Within DFT (PBEsol), the (101) surface of RhCo (P4/mmm) (10.5 Å film) is found to have a density of states N(E) averaged over approximately EF ± 0.2 eV of 1.655 states/eV per atom, a spin polarization P close to the Fermi level of -8.35 % and a max. atomic spin moment ms of 1.796 μ_B.
Within HSE12, a (100) film of Ni2AgSn (about 9 Å thick ({0001} on the underlying hexagonal axes), with Ge for the outermost Sn) is found to have a density of states N(E) averaged over approximately EF ± 0.2 eV of 0.337 states/eV per atom.
the Sc-Ni-Sn compound ScNiSn (#216) was studied in DFT (PBEsol), where its density of states N(E) averaged over approximately EF ± 0.2 eV equals 1.058 states/eV per atom, its Fermi-surface average of vF equals 2.853 10⁵ m/s, its shear modulus (VRH average) equals 44.81 GPa, its isotropic Young's modulus in the Voigt–Reuss–Hill (VRH) scheme equals 117.7 GPa, its elastic modulus C11 equals 187.4 GPa and its elastic modulus C12 equals 63.70 GPa.
The (10-10) surface of Hf2VC3 (P-3m1) (10.9 Å film) was studied in v2-sregTM, where its density of states N(E) averaged over approximately EF ± 0.2 eV equals 0.501 states/eV per atom.
A (1 1 0)-oriented surface of W-Ir-Ni compound W5Ir4Ni (#123) (7.7 Å film) was studied in BEEF-vdW, where its density of states N(E) averaged over approximately EF ± 0.2 eV equals 0.873 states/eV per atom.
Within HSE06 hybrid DFT, TaSnSe2 (P-6m2) is found to have a density of states N(E) averaged over approximately EF ± 0.2 eV of 0.314 states/eV per atom and a Fermi-surface average of vF of 5.811 10⁵ m/s.
A (0 0 1)-oriented surface of Nb-Pd compound Nb8Pd (#69) (13.7 Å film) was studied in HSE06 hybrid DFT, where its density of states N(E) averaged over approximately EF ± 0.2 eV equals 0.867 states/eV per atom.
Within DFT (PBEsol), a (0 0 1)-oriented surface of manganese telluride (MnTe2) (#205) (12.6 Å film) is found to have a density of states N(E) averaged over approximately EF ± 0.2 eV of 0.869 states/eV per atom, a spin polarization P close to the Fermi level of -67.81 % and a max. atomic spin moment ms of 3.102 μ_B.